Task: estimate the HSE06 hybrid DFT result for the W_As defect in alpha-As₂Se₃ (on the 4e site with 3 Se neighbours at a mean 2.43 Å).
Answer: distance from the W atom to its nearest neighbour, Se (charge +2) 2.30 Å, displacement of the W atom from the lattice site (charge +2) 0.84 Å, distance from the W atom to its nearest neighbour, Se (charge +1) 2.34 Å, displacement of the W atom from the lattice site (charge +1) 0.47 Å, distance from the W atom to its nearest neighbour, Se (charge 0) 2.40 Å and displacement of the W atom from the lattice site (charge 0) 0.90 Å